Calculated properties

Task: estimate the r2SCAN+rVV10 result for the reaction Hf-O + HBr → Hf-Br + H-O of one molecule with one Hf-O bond in HfO2 in non-crystalline form (min. found across such bonds) (remark: this method missed its lab check on reaction energies; a learned potential made the glass; the search is unsure in glasses with a metal).
Answer: reaction energy (from the free gas and the empty glass, negative if favourable) -0.26 eV

Q: What does r2SCAN+rVV10//rev-vdW-DF2 give for the reaction SiH3I* → SiH3* + I* on Si-terminated C54-TiSi2(111) (remark: not checked against measurements; a pose with a barely broken bond is lower)?
A: The reaction energy (each species adsorbed separately) is -0.74 eV.

Q: What does rev-vdW-DF2 give for the reaction MoO2(acac)2* + O* → MoO2(CH3C(O)CHC(CH2)O)(acac)* + OH* on Mo(321) (acac: acetylacetonate) (remark: this method puts whole depositions too far uphill)?
A: The reaction energy (each species adsorbed separately) is -1.14 eV.

Q: What does RPBE//rev-vdW-DF2 give for the reaction CH* → C* + H* on Ni/Si-terminated NiSi(111) precovered with 7.8 Si per nm² (1.16 nm² cell) (remark: not checked against measurements; the surface itself rearranges)?
A: The reaction energy (each species adsorbed separately) is 0.62 eV.